Computed values

tBuNH2 adsorbed on Ru(0001), with a full layer of H in fcc hollows (adsorbed without dissociation, 0.99/nm²) was studied in r2SCAN+rVV10, where its minimum N-Ru distance between adsorbate N and surface Ru equals 2.60 Å and its largest change in C-N bond length on adsorption equals 0.016 Å. Within vdW-DF2, N2 adsorbed on bare RuAl(110) (coverage 1.00 per nm², intact) is found to have a minimum N-Ru distance between adsorbate N and surface Ru of 2.04 Å.